Calculations on the loss of Cl⁻ from SeCl(NH2) on gas-phase electron attachment to leave neutral Se(NH2) with ωB97M-V//ωB97X-D3(BJ) (remark: not checked against measurements) yield a thermodynamic threshold energy at 0 K of -1.03 eV.

With r2SCAN-D4//ωB97X-D3(BJ), we obtain for the gas-phase DEA reaction AsO2I + e⁻ → AsO2⁻ + I (remark: not checked against measurements) a thermodynamic threshold energy at 0 K of -1.74 eV.

With CCSD(T)//ωB97X-D3(BJ), we obtain for the loss of Br⁻ from SnBrI on gas-phase electron attachment to leave neutral SnI (remark: not checked against measurements) a thermodynamic threshold energy at 0 K of -0.03 eV.

With CCSD(T)//ωB97X-D3(BJ), we obtain for the ionizing electron–Si(NH2) collision yielding NH2⁺ + Si + 2e in the gas phase (remark: not checked against measurements) a thermodynamic threshold energy at 0 K of 15.47 eV.

Calculations on the process e⁻ + ScCl2(SH) → ScCl2⁻ + SH (DEA, gas phase) with r2SCAN-D4//ωB97X-D3(BJ) (remark: not checked against measurements) yield a thermodynamic threshold energy at 0 K of 2.58 eV.

With PBE0-D3(BJ)//ωB97X-D3(BJ), we obtain for the gas-phase DEA reaction SiClBr + e⁻ → SiCl⁻ + Br (remark: not checked against measurements) a thermodynamic threshold energy at 0 K of 2.43 eV.

With CCSD(T)//ωB97X-D3(BJ), we obtain for the gas-phase dissociative ionization e⁻ + Ru(CO)(PH3) → Ru(CO) + PH3⁺ + 2 e⁻ (remark: not checked against measurements; a ground state's spin is unsure) a thermodynamic threshold energy at 0 K of 11.09 eV.

With PBE0-D3(BJ)//ωB97X-D3(BJ), we obtain for the gas-phase dissociative electron attachment e⁻ + MoCpH2 → MoH2 + Cp⁻ (remark: not checked against measurements) a thermodynamic threshold energy at 0 K of 1.63 eV.

With r2SCAN-D4//ωB97X-D3(BJ), we obtain for the gas-phase dissociative ionization e⁻ + CpH → C5H5 (SMILES [C]1=CCC=C1) + H⁺ + 2 e⁻ (parent molecule: cyclopentadiene) a thermodynamic threshold energy at 0 K of 18.31 eV.

Calculations on the loss of I⁻ from CClI3 on gas-phase electron attachment to leave neutral CClI2 with ωB97M-V//ωB97X-D3(BJ) (remark: not checked against measurements) yield a thermodynamic threshold energy at 0 K of -1.38 eV.

With CCSD(T)//ωB97X-D3(BJ), we obtain for the gas-phase DEA reaction GeH2(PH3) + e⁻ → GeH(PH3)⁻ + H (remark: not checked against measurements; a ground state's spin is unsure) a thermodynamic threshold energy at 0 K of 2.29 eV.

Calculations on the I⁻ + SiBrI2⁺ ion-pair channel of gas-phase SiBrI3 under electron impact with ωB97M-V//ωB97X-D3(BJ) (remark: not checked against measurements) yield a thermodynamic threshold energy at 0 K of 7.21 eV.

Calculations on the gas-phase ion-pair formation e⁻ + Si(OH)(OEt) → Si(OH)⁺ + OEt⁻ + e⁻ with r2SCAN-D4//ωB97X-D3(BJ) (remark: not checked against measurements) yield a thermodynamic threshold energy at 0 K of 9.85 eV.

With ωB97M-V//ωB97X-D3(BJ), we obtain for the gas-phase dissociative ionization e⁻ + SiMe(NCO) → SiMe⁺ + NCO + 2 e⁻ (remark: not checked against measurements) a thermodynamic threshold energy at 0 K of 11.65 eV.

Calculations on the gas-phase dissociative electron attachment e⁻ + Ru(acac)2(CO)2 → Ru(acac)(CO)2⁻ + acac (acac: acetylacetonato) with ωB97M-V//ωB97X-D3(BJ) (remark: not checked against measurements) yield a thermodynamic threshold energy at 0 K of 1.45 eV.

Calculations on the gas-phase dissociative electron attachment e⁻ + Ge(O)Me → GeO⁻ + CH3 with ωB97M-V//ωB97X-D3(BJ) (remark: not checked against measurements) yield a thermodynamic threshold energy at 0 K of 0.31 eV.